## SnPd2Sb (Pbcm, No. 57)
DFT (r2SCAN) results
electrons per atom (filled shells, Pd 4d): 9.3
band centre from the Fermi level (filled shells, Pd 4d): -3.57 eV
electrons per atom (filled shells, Sn 5s): 1.5
band centre from the Fermi level (filled shells, Sn 5s): -7.51 eV
electrons per atom (filled shells, Sn 5p): 2.5
band centre from the Fermi level (filled shells, Sn 5p): -3.21 eV

## ordered ScHf0.5Zr2Ti0.5 (P4/mmm, No. 123)
DFT (r2SCAN) results
electrons per atom (filled shells, Ti 3d): 2.8
band centre from the Fermi level (filled shells, Ti 3d): -1.05 eV

## Zr4IrPd (P4/mcc)
DFT (r2SCAN) results
electrons per atom (filled shells, Zr 4d): 3.0
band centre from the Fermi level (filled shells, Zr 4d): -1.69 eV
electrons per atom (filled shells, Ir 5d): 7.9
band centre from the Fermi level (filled shells, Ir 5d): -3.44 eV
electrons per atom (filled shells, Pd 4d): 9.2
band centre from the Fermi level (filled shells, Pd 4d): -3.91 eV

## Cs2TeF7 (C2/c, No. 15)
DFT (r2SCAN) results
electrons per atom (filled shells, F 2p): 5.6
band centre from the valence band top (filled shells, F 2p): -4.07 eV